{"formula": "P4/nmm ZrSiSe(001) on Pm-3m CsBr(110)", "xc": "r2SCAN+rVV10", "shortest distance across [Å]": 3.81, "interface dipole [eV]": 0.37}
{"formula": "a-SiO2/largely crystalline HfO2 with a layer of (Ca,La)O_x, Ca:La = 75:25", "xc": "r2SCAN", "remark": "a learned potential made the glass", "threshold shift [V]": -0.811, "added thickness [Å]": 2.264, "energy per cation from its crystalline oxide [eV]": -0.595}